Computed values

compound & space group & method & remark & result \\
\hline
Pt9Cu3B5 & P-62m & r2SCAN + SOC & The undoped crystal's own electrons and holes change the coefficient by 10 μV/K or more up to 10²¹ per cm³ at 300 K, up to 10²¹ at 600 K and up to 10²¹ at 900 K, and the second set's often at heavier doping and lower temperature too. Those values, of which some even have their sign reversed, hang on the overlap, and on giving electrons and holes the same relaxation time. r2SCAN can close a real gap. HSE06 gives these bands no gap & undoped thermopower S at 300 K with relaxation time inversely proportional to the DOS -16 uV/K; undoped thermopower S at 600 K with relaxation time inversely proportional to the DOS -26 uV/K; undoped thermopower S at 900 K with relaxation time inversely proportional to the DOS -32 uV/K \\
SrCuTeF & P4/nmm & r2SCAN + SOC & - & undoped thermopower S at 900 K with relaxation time inversely proportional to the DOS -823 uV/K \\